Simulation summary

| Compound | System | Functional | Remark | Result |
|---|---|---|---|---|
| B substituting for Ge at the interface between GaAs and the Ge(001) substrate | 1.55×10¹⁴ per cm² | r2SCAN | - | energy difference ΔE for Ge-site substitution in bulk-like Ge, measured from the main interface site 0.05 eV; energy change on moving the dopant from the main interface site to the Ge lattice site in the seventh atomic layer on the Ge side 0.05 eV; energy for Ge-site substitution in the third atomic layer of Ge with respect to the main interfacial site 0.10 eV; relative energy (Ge site in the 2nd Ge atomic layer vs. main interface site) 0.00 eV; relative energy E$_{rel}$ on a lattice site in the 1st atomic plane of Ge (main interface site taken as zero) 0.08 eV |
| WSi$_{2}$(110)/Si(001) interface with Sc substituted for W | 1.12×10¹⁴ per cm² | r2SCAN | another sort of site lies lower; a lone dopant may differ; an idealized interface; this method failed its lab check | energy change on moving from the main interface site to an interstitial site in the bulk of silicon 2.24 eV; energy at an interstitial site in the interface with respect to the main interfacial site -1.37 eV; energy change on moving the impurity from the main interface site to the W site in the second atomic layer of WSi$_{2}$ 0.00 eV; energy change on moving the impurity from the main interface site to the W site in the bulk of WSi$_{2}$ 0.78 eV |
| Si replacing Ga or In at the interface of In$_{0.5}$Ga$_{0.5}$As grown on InP(001) | 1.43×10¹⁴ per cm² | HSE06 | another sort of site lies lower | total energy with the impurity replacing In in the first atomic layer of InP minus that with it at the main interface site 0.00 eV; energy change on moving the impurity from the main interface site to the In site in the bulk of In$_{0.5}$Ga$_{0.5}$As -0.03 eV |
| gallium occupying germanium or silicon sites at the interface of silicon grown on (001)-oriented Si$_{0.75}$Ge$_{0.25}$ | 1.66×10¹⁴ per cm² | r2SCAN | the alloy is an ordered stand-in | total energy with the impurity replacing Si in the first atomic layer of Si$_{0.75}$Ge$_{0.25}$ minus that with it at the main interface site 0.03 eV; energy difference ΔE for Si-site substitution in bulk-like Si, measured from the main interface site 0.14 eV |
| NiGe(101)/Ge(111) interface with Pt substituted for Ni | 1.79×10¹⁴ per cm² | HSE06 | an idealized interface; the same calculation in r2SCAN failed its lab check | energy change on moving the impurity from the main interface site to the Ni site in the second atomic layer of NiGe 0.00 eV; energy change on moving the impurity from the main interface site to the Ni site in the bulk of NiGe 0.28 eV |
| H as an interstitial at the interface of GaP on Si(001) | 1.69×10¹⁴ per cm² | HSE06 | - | energy change on moving from the main interface site to an interstitial site in the bulk of silicon 0.07 eV; energy at an interstitial site in the interface with respect to the main interfacial site 0.00 eV; E(interstitial in GaP bulk) − E(main interface site) 0.34 eV |
| Mg in place of Ga or In at the interface of TiN(001) on In0.5Ga0.5As(001) | 1.44×10¹⁴ per cm² | r2SCAN | an idealized interface; this method failed its lab check on Si and Ge | energy change on moving the impurity from the main interface site to the In site in the bulk of In$_{0.5}$Ga$_{0.5}$As 0.62 eV; energy change on moving the impurity from the main interface site to the Ga site in the bulk of In$_{0.5}$Ga$_{0.5}$As 0.49 eV; energy at the Ga site in the sixth atomic layer of In$_{0.5}$Ga$_{0.5}$As relative to the main interface site 0.38 eV; impurity energy on the In sublattice in the fourth atomic plane of In$_{0.5}$Ga$_{0.5}$As, referenced to the principal interfacial site 0.29 eV; impurity energy on the Ga sublattice in the fourth atomic plane of In$_{0.5}$Ga$_{0.5}$As, referenced to the principal interfacial site 0.00 eV; energy change on moving the impurity from the main interface site to the Ga site in the second atomic layer of In$_{0.5}$Ga$_{0.5}$As 0.14 eV |
| Be_In substitutional defect at the interface between Au(001) and InP(001) | 1.43×10¹⁴ per cm² | r2SCAN | an idealized interface; this method failed its lab check on Si and Ge | energy change on moving the impurity from the main interface site to the In site in the bulk of InP 0.58 eV; dopant energy when replacing indium in the seventh atomic layer on the InP side, referenced to the principal interface site 0.41 eV; energy difference (In site in the 3rd atomic plane of InP minus main interface site) 0.00 eV; total energy with the impurity replacing In in the first atomic layer of InP minus that with it at the main interface site 0.30 eV |
| O-on-N substitutional defect at the interface of In$_{0.25}$Ga$_{0.75}$N on (0001)-oriented GaN | 2.85×10¹⁴ per cm² | HSE06 | - | energy change on moving the impurity from the main interface site to the N site in the bulk of GaN 0.47 eV; total energy with the impurity replacing N in the first atomic layer of In$_{0.25}$Ga$_{0.75}$N minus that with it at the main interface site 0.00 eV; energy change on moving the impurity from the main interface site to the N site in the bulk of In$_{0.25}$Ga$_{0.75}$N -0.03 eV |
| Pb in place of Ge at the interface of GaAs on Ge(110) | 1.46×10¹⁴ per cm² | HSE06 | - | energy difference ΔE for Ge-site substitution in bulk-like Ge, measured from the main interface site 0.09 eV; relative energy (Ge site in the 2nd Ge atomic layer vs. main interface site) 0.07 eV; relative energy E$_{rel}$ on a lattice site in the 1st atomic plane of Ge (main interface site taken as zero) 0.00 eV |
| interfacial tellurium impurity on silicon lattice sites, PtSi(110) on Si(111) | 1.3×10¹⁴ per cm² | HSE06 | an idealized interface; the same calculation in r2SCAN failed its lab check | energy difference ΔE for Si-site substitution in bulk-like Si, measured from the main interface site 2.18 eV; energy for Si-site substitution in the third atomic layer of Si with respect to the main interfacial site 1.76 eV; total energy with the impurity replacing Si in the first atomic layer of PtSi minus that with it at the main interface site 0.00 eV; energy change on moving the impurity from the main interface site to the Si site in the bulk of PtSi 2.40 eV |
| Tl substituting for Si at the interface between GaP and the Si(001) substrate | 1.69×10¹⁴ per cm² | HSE06 | - | energy difference ΔE for Si-site substitution in bulk-like Si, measured from the main interface site 0.70 eV; relative energy E$_{rel}$ on a lattice site in the 1st atomic plane of Si (main interface site taken as zero) 0.00 eV |
| interstitially incorporated Na at the SiO$_{2}$/Si(110) boundary, abrupt interface structure | 1.59×10¹⁴ per cm² | HSE06 | energies inside the insulator are largely the cost of charging the slab; a lone dopant may differ; an idealized interface; this method failed its lab check | energy change on moving from the main interface site to an interstitial site in the bulk of silicon 2.46 eV; energy at an interstitial site in the interface with respect to the main interfacial site -0.01 eV; substitutional site energy on the O site at the interface, relative to the main interface site -0.04 eV |
| Zn_Ga substitutional defect at the interface between Pd(001) and GaAs(001) | 1.56×10¹⁴ per cm² | r2SCAN | an idealized interface; this method failed its lab check on Si and Ge | energy change on moving the impurity from the main interface site to the Ga site in the bulk of GaAs 0.45 eV; dopant energy when replacing gallium in the seventh atomic layer on the GaAs side, referenced to the principal interface site 0.33 eV; energy difference (Ga site in the 3rd atomic plane of GaAs minus main interface site) 0.00 eV; total energy with the impurity replacing Ga in the first atomic layer of GaAs minus that with it at the main interface site 0.16 eV |
| interfacial selenium impurity on silicon lattice sites, Sc$_{3}$Si$_{5}$(11$\bar{2}$0) on Si(001) | 1.12×10¹⁴ per cm² | HSE06 | an idealized interface; the same calculation in r2SCAN failed its lab check | energy difference ΔE for Si-site substitution in bulk-like Si, measured from the main interface site 3.00 eV; energy for Si-site substitution in the third atomic layer of Si with respect to the main interfacial site 2.59 eV; energy difference (Si site in the 3rd atomic plane of Sc$_{3}$Si$_{5}$ minus main interface site) 0.00 eV; energy change on moving the impurity from the main interface site to the Si site in the bulk of Sc$_{3}$Si$_{5}$ 0.71 eV |
| interfacial phosphorus impurity on silicon lattice sites, TiSi(111) on Si(001) | 1.12×10¹⁴ per cm² | r2SCAN | an idealized interface; this method failed its lab check | energy difference ΔE for Si-site substitution in bulk-like Si, measured from the main interface site 1.21 eV; energy change on moving the dopant from the main interface site to the Si lattice site in the seventh atomic layer on the Si side 1.08 eV; energy for Si-site substitution in the third atomic layer of Si with respect to the main interfacial site 0.51 eV; relative energy E$_{rel}$ on a lattice site in the 1st atomic plane of Si (main interface site taken as zero) 0.50 eV; total energy with the impurity replacing Si in the first atomic layer of TiSi minus that with it at the main interface site 0.17 eV; energy change on moving the impurity from the main interface site to the Si site in the second atomic layer of TiSi 0.00 eV |
| Mn-on-Ga substitutional defect at the interface of InAs on (001)-oriented GaSb | 1.33×10¹⁴ per cm² | r2SCAN | - | energy change on moving the impurity from the main interface site to the Ga site in the bulk of GaSb 0.02 eV; E(Ga site, 8th atomic layer of GaSb) − E(main interface site) 0.02 eV; impurity energy on the Ga sublattice in the fourth atomic plane of GaSb, referenced to the principal interfacial site 0.04 eV; energy change on moving the impurity from the main interface site to the Ga site in the second atomic layer of GaSb 0.00 eV |
| In in place of Si at the interface of MoSi2(110) on Si(001) | 1.12×10¹⁴ per cm² | HSE06 | an idealized interface; the same calculation in r2SCAN failed its lab check | energy difference ΔE for Si-site substitution in bulk-like Si, measured from the main interface site 1.32 eV; energy for Si-site substitution in the third atomic layer of Si with respect to the main interfacial site 0.20 eV; relative energy E$_{rel}$ on a lattice site in the 1st atomic plane of Si (main interface site taken as zero) 0.00 eV; energy change on moving the impurity from the main interface site to the Si site in the bulk of MoSi$_{2}$ 1.96 eV |
| B replacing Al or Ga at the interface of Al$_{0.25}$Ga$_{0.75}$As grown on GaAs(001) | 1.56×10¹⁴ per cm² | HSE06 | - | energy change on moving the impurity from the main interface site to the Ga site in the bulk of GaAs 0.02 eV; energy difference (Ga site in the 3rd atomic plane of GaAs minus main interface site) 0.01 eV; energy change on moving the impurity from the main interface site to the Al site in the second atomic layer of Al$_{0.25}$Ga$_{0.75}$As 0.00 eV; energy change on moving the impurity from the main interface site to the Al site in the bulk of Al$_{0.25}$Ga$_{0.75}$As 0.00 eV |
| Sb substituting for Si at the PtSi(001)/Si(001) interface | 0.84×10¹⁴ per cm² | HSE06 | an idealized interface; the same calculation in r2SCAN failed its lab check | energy difference ΔE for Si-site substitution in bulk-like Si, measured from the main interface site 1.16 eV; energy for Si-site substitution in the third atomic layer of Si with respect to the main interfacial site 0.35 eV; relative energy E$_{rel}$ on a lattice site in the 1st atomic plane of Si (main interface site taken as zero) 0.00 eV; energy change on moving the impurity from the main interface site to the Si site in the bulk of PtSi 1.80 eV |
| In impurity on the Ge site at the Al(001)/Ge(001) interface | 1.55×10¹⁴ per cm² | r2SCAN | an idealized interface; this method failed its lab check | energy difference ΔE for Ge-site substitution in bulk-like Ge, measured from the main interface site 0.81 eV; energy for Ge-site substitution in the sixth atomic plane of Ge with respect to the main interfacial site 0.68 eV; energy for Ge-site substitution in the third atomic layer of Ge with respect to the main interfacial site 0.50 eV; relative energy (Ge site in the 2nd Ge atomic layer vs. main interface site) 0.00 eV; relative energy E$_{rel}$ on a lattice site in the 1st atomic plane of Ge (main interface site taken as zero) 0.16 eV; energy difference ΔE for Al-site substitution in bulk-like Al, measured from the main interface site 0.91 eV |
| Pt substituting for Ni at the type-B NiSi$_{2}$(111)/Si(111) interface | 1.95×10¹⁴ per cm² | r2SCAN | an idealized interface; this method failed its lab check | energy difference ΔE for Si-site substitution in bulk-like Si, measured from the main interface site 1.39 eV; energy change on moving the impurity from the main interface site to the Ni site in the second atomic layer of NiSi$_{2}$ 0.00 eV; energy change on moving the impurity from the main interface site to the Ni site in the bulk of NiSi$_{2}$ 0.24 eV |
| In substituting for Ge or Si at the interface of Ge grown on Si$_{0.25}$Ge$_{0.75}$(001) | 1.59×10¹⁴ per cm² | r2SCAN | the alloy is an ordered stand-in | energy change on moving the impurity from the main interface site to the Ge site in the bulk of Si$_{0.25}$Ge$_{0.75}$ 0.13 eV; energy change on moving the impurity from the main interface site to the Si site in the bulk of Si$_{0.25}$Ge$_{0.75}$ 0.11 eV; energy at the Si site in the sixth atomic layer of Si$_{0.25}$Ge$_{0.75}$ relative to the main interface site 0.11 eV; energy difference (Ge site in the 3rd atomic plane of Si$_{0.25}$Ge$_{0.75}$ minus main interface site) 0.14 eV; energy change on moving the impurity from the main interface site to the Ge site in the second atomic layer of Si$_{0.25}$Ge$_{0.75}$ 0.12 eV; total energy with the impurity replacing Ge in the first atomic layer of Si$_{0.25}$Ge$_{0.75}$ minus that with it at the main interface site 0.09 eV |
| untwinned (type-A) CoSi$_{2}$(111)/Si(111) heterointerface with S atoms occupying Si sites | 1.95×10¹⁴ per cm² | r2SCAN | a nearly equal site gives another shift; the contact is strongly strained; a lone dopant may differ; an idealized interface; this method failed its lab check | energy change on moving the impurity from the main interface site to the Co site in the bulk of CoSi$_{2}$ 0.24 eV; energy change on moving the impurity from the main interface site to the Si site in the bulk of CoSi$_{2}$ 0.26 eV |
| Ga-for-Si substitution at the abrupt interface of SiO$_{2}$ with (001)-oriented Si | 1.69×10¹⁴ per cm² | HSE06 | a nearly equal site gives another shift; energies inside the insulator are largely the cost of charging the slab; an idealized interface; this method failed its lab check | energy difference ΔE for Si-site substitution in bulk-like Si, measured from the main interface site 0.10 eV; energy for Si-site substitution in the third atomic layer of Si with respect to the main interfacial site 0.00 eV; relative energy (Si site in the 2nd Si atomic layer vs. main interface site) 0.01 eV |
| Sb-on-N substitutional defect at the interface of Al$_{0.25}$Ga$_{0.75}$N on (0001)-oriented GaN | 2.85×10¹⁴ per cm² | HSE06 | - | energy change on moving the impurity from the main interface site to the N site in the bulk of GaN 0.03 eV; impurity energy on the N sublattice in the fourth atomic plane of GaN, referenced to the principal interfacial site 0.00 eV; energy change on moving the impurity from the main interface site to the N site in the second atomic layer of GaN 0.02 eV; energy change on moving the impurity from the main interface site to the N site in the bulk of Al$_{0.25}$Ga$_{0.75}$N 0.43 eV |
| Cl in an interfacial interstitial site of the Si-on-Si$_{0.75}$Ge$_{0.25}$(001) heterostructure | 1.66×10¹⁴ per cm² | HSE06 | the alloy is an ordered stand-in | E(interstitial in Si$_{0.75}$Ge$_{0.25}$ bulk) − E(main interface site) 0.05 eV; energy at an interstitial site in the interface with respect to the main interfacial site 0.00 eV; energy change on moving from the main interface site to an interstitial site in the bulk of silicon 0.03 eV |
| interfacial antimony impurity on silicon lattice sites, NiSi(101) on Si(111) | 1.95×10¹⁴ per cm² | HSE06 | an idealized interface; the same calculation in r2SCAN failed its lab check | energy difference ΔE for Si-site substitution in bulk-like Si, measured from the main interface site 1.04 eV; energy for Si-site substitution in the third atomic layer of Si with respect to the main interfacial site 0.75 eV; total energy with the impurity replacing Si in the first atomic layer of NiSi minus that with it at the main interface site 0.00 eV; energy change on moving the impurity from the main interface site to the Si site in the bulk of NiSi 1.10 eV |
| Si in place of Ga at the interface of Pd(001) on GaN(0001) | 1.42×10¹⁴ per cm² | r2SCAN | a lone dopant may differ; an idealized interface; this method failed its lab check on Si and Ge | energy change on moving the impurity from the main interface site to the Ga site in the bulk of GaN 1.32 eV; E(Ga site, 5th atomic layer of GaN) − E(main interface site) 0.51 eV; energy difference (Ga site in the 3rd atomic plane of GaN minus main interface site) 0.00 eV; total energy with the impurity replacing Ga in the first atomic layer of GaN minus that with it at the main interface site 0.34 eV |
| S substituting for Si at the PtSi(001)/Si(001) interface | 0.84×10¹⁴ per cm² | HSE06 | another sort of site lies lower; an idealized interface; the same calculation in r2SCAN failed its lab check | energy difference ΔE for Si-site substitution in bulk-like Si, measured from the main interface site 2.20 eV; energy for Si-site substitution in the third atomic layer of Si with respect to the main interfacial site 0.44 eV; relative energy E$_{rel}$ on a lattice site in the 1st atomic plane of Si (main interface site taken as zero) 0.00 eV; energy at an interstitial site in the interface with respect to the main interfacial site -0.54 eV; energy change on moving the impurity from the main interface site to the Si site in the bulk of PtSi 2.93 eV |
| Br interstitial at the interface between GaAs and the Ge(110) substrate | 1.46×10¹⁴ per cm² | r2SCAN | another sort of site lies lower | energy difference ΔE for Ge-site substitution in bulk-like Ge, measured from the main interface site 0.28 eV; energy change on moving from the main interface site to an interstitial site in the bulk of germanium 0.33 eV; relative energy E$_{rel}$ on a lattice site in the 1st atomic plane of Ge (main interface site taken as zero) -0.22 eV; energy at an interstitial site in the interface with respect to the main interfacial site 0.00 eV |
| S_Ge or S_Si substitutional defect at the Ti$_{5}$Si$_{3}$(0001)/Si$_{0.5}$Ge$_{0.5}$(111) interface | 1.88×10¹⁴ per cm² | r2SCAN | another sort of site lies lower; the contact is strongly strained; a lone dopant may differ; an idealized interface; this method failed its lab check | E(interstitial in Ti$_{5}$Si$_{3}$ bulk) − E(main interface site) -1.69 eV; energy change on moving the impurity from the main interface site to the Si site in the bulk of Ti$_{5}$Si$_{3}$ 1.55 eV |